compound	space group	functional	remark	result
rubidium yttrium cadmium nitride (RbYCdN2)	P222	DFT (LDA)	doubtful: it includes the strain energy of another functional's geometry	energy relative to the ordered P-4m2 structure 136.3 meV atom⁻¹
gallium aluminum nitride (GaAlN2)	R3m	DFT-PBEsol	doubtful: it includes the strain energy of another functional's geometry	energy relative to the ordered P-4m2 structure 3.467 meV atom⁻¹
In4PAs3	I2_12_12_1	PET-OMat-S (machine-learned potential)	-	energy relative to the ordered P-4m2 structure -0.918 meV atom⁻¹
Ga2PAs	Ima2	DFT-PBEsol	-	energy relative to the ordered P-4m2 structure 0.854 meV atom⁻¹
Al2PAs	Ima2	DFT-r2SCAN	doubtful: it includes the strain energy of another functional's geometry	energy relative to the ordered P-4m2 structure 0.788 meV atom⁻¹
GaBP2	I2_12_12_1	WC	doubtful: it includes the strain energy of another functional's geometry	energy relative to the ordered P-4m2 structure -53.59 meV atom⁻¹
CuPt-ordered GaInSb2	-	PET-OMAD-S+D3(BJ) (machine-learned potential)	-	energy relative to the ordered P-4m2 structure 6.798 meV atom⁻¹
zirconium hafnium oxide (ZrHf3O8)	I-42d	DFT-PBE	-	energy relative to the ordered P-4m2 structure 0.346 meV atom⁻¹; hole effective mass mh* harmonically averaged over directions 1.914 m_e
mercury cadmium telluride (HgCdTe2)	F-43m	DFT-PBE	-	energy relative to the ordered P-4m2 structure -0.783 meV atom⁻¹
tin germanide (SnGe3)	I-42d	PET-OMat-S (machine-learned potential)	-	energy relative to the ordered P-4m2 structure -14.99 meV atom⁻¹
hafnium zirconium oxide (HfZrO4)	I4_1md	HSEsol	doubtful: it includes the strain energy of another functional's geometry	energy relative to the ordered P-4m2 structure -0.548 meV atom⁻¹